Calculated properties

otherwise bare GaP(110) slab with adsorbed ethanethiol, associative (non-dissociative) adsorption at 0.80 nm⁻² by r2SCAN+rVV10 => closest bonding distance of adsorbate S to surface Ga 2.48 Å, maximum adsorption-induced S–H bond length change 0.032 Å